Computed values

ZrSSe/GaSe (top/bottom) heterobilayer, AbbA BcA, ZrSSe layer sequence Se-Zr-S from below, sites lettered from the bottom, anions in capitals, strained to a common lattice by rev-vdW-DF2 (remark: not checked against measurements) -> electrostatic potential step Δφ across the slab (vacuum above minus below) -63.0 mV, ω_shear (rigid layers) 15.9 cm-1, LB mode frequency (rigid-layer approximation) 31.0 cm-1